Calculated properties

clean (-111) face of ZrO2 in the monoclinic phase, surface Zr atom (bonded to 6 O, and to F of the adsorbate; 1.6 Å below the adsorbate-free surface's top heavy atom; one of 3 alike) beside the adsorbed product of the step WF5* → WF4* + F* (earlier: WF6 dissociates at its bond to F), adsorbate coverage of 0.75 per nm² / PBEsol ΔSCF on r2SCAN+rVV10 geometries (remark: its lab check passed, but had no case like this; its calibration, in a metal, may not carry over; the product may have lower forms; less sure for a transition metal in a compound) / core-level Zr 3d5/2 binding energy (from the vacuum level of the adsorbate-free surface, calibrated to one measured line) 186.71 eV
hydroxylated monoclinic HfO2(-111), with 2.3 terminal OH and 2.3 bridging OH per nm², Zr atom (in C7H11NZr; bonded to N and 5 C, and to 4 O of the surface) of the adsorbed product of the step O-H* + O-Zr(C5H5)(NMe2)2* → (O)2Zr(C5H5)(NMe2)* + HNMe2 (earlier: ZrCp(NMe2)3 binds at O-H and loses NMe2 as HNMe2), coverage 0.76 per nm² / PBEsol ΔSCF on r2SCAN+rVV10 geometries (remark: its lab check passed, but had no case like this; its calibration, in a metal, may not carry over; the product may have lower forms; less sure for a transition metal in a compound) / core-level Zr 3d5/2 binding energy (from the vacuum level of the adsorbate-free surface, calibrated to one measured line) 185.66 eV
α-quartz SiO2(10-10) carrying 7.6 nm⁻² of vicinal silanols, Zr atom (bonded to 4 Cl, and to O of the surface) of intact adsorbed ZrCl4, adsorbate coverage of 0.76 per nm² / PBEsol ΔSCF on r2SCAN+rVV10 geometries (remark: its lab check passed, but had no case like this; its calibration, in a metal, may not carry over; less sure for a transition metal in a compound) / core-level Zr 3d5/2 binding energy (from the vacuum level of the adsorbate-free surface, calibrated to one measured line) 187.99 eV